Computed values

Calculations on tetragonal ordered Ba0.5Sr0.5ZrO3 (P4/mmm) with DFT (PBE) (remark: doubtful) yield a directionally averaged hole effective mass (harmonic mean) of 1.195 m₀.
With vdW-DF, we obtain for rhombohedral ordered PbSe0.5Te0.5 (R-3m) a mean atomic volume of 35.2 Å^3/atom.
Calculations on tetragonal ordered Hf0.25Zr0.75O2 (P-4m2) with DFT (r2SCAN) yield a lattice parameter a of 3.592 Å, a cell parameter along the c axis of 10.43 Å, a density of 7.160 g/cm³ and an average nearest-neighbor distance of 2.070 Å.
Calculations on monoclinic ordered Mg0.125Hg0.375Zn0.5S (Pm) with DFT (PBEsol) yield a directionally averaged hole effective mass (harmonic mean) of 0.334 m₀.
Calculations on ScBi2FeO6 (R3) with LDA+U (remark: not the ground state) yield a directionally averaged hole effective mass (harmonic mean) of 1.441 m₀ and a maximum spin magnetic moment on a single atom of 4.074 μB.
With vdW-DF-cx, we obtain for tetragonal perovskite BaTiO3 (ε_[001] = +0.5%, uniaxial) an electron effective mass of 0.59 m₀. In the lab, unstrained BaTiO3 (P4mm) shows an electron mass of 6.5 m_e.
Calculations on WMoS3O (Amm2) with TPSS yield a theoretical energy band gap of 0.00 eV.
With revPBE+SOC, we obtain for hexagonal TiMoN2 (P63/mmc) (under 4 GPa pressure) a mean atomic volume of 9.9 Å^3/atom.